lithium antimony hexafluoride(10-10) surface (No. 148), film thickness 4.5 Å; DFT-HSE06; valence band maximum below the vacuum level: 8.15 eV
Cs2PbCl2Br2(100) surface (No. 139), film thickness 11.2 Å; DFT-r2SCAN; valence band maximum below the vacuum level: 5.66 eV